1. amorphous HfO2 with 6.7×10¹⁴ OH/cm², reaction O-H* + HfCl4 → O-HfCl3* + HCl at a full inhibitor layer of 1,2,4-triazole (bound by triazole + OH* → C2H2N3* + H2O; 4.2 per nm²), less one molecule per cell,, cell footprint 1.19 nm², gas pressure set to 10 Pa: transition-state theory on ωB97M-V//r2SCAN+rVV10 (remark: not checked against measurements; an unconfirmed saddle; one patch of a glass that a learned potential made; other bonds change too; with estimated vibrations) log₁₀ of the net reaction rate per surface site (s⁻¹) at 150 °C, side reactions ignored -1.4, log₁₀ of the net reaction rate per surface site (s⁻¹) at 250 °C, side reactions ignored 1.3, log₁₀ of the net reaction rate per surface site (s⁻¹) at 350 °C, side reactions ignored 1.9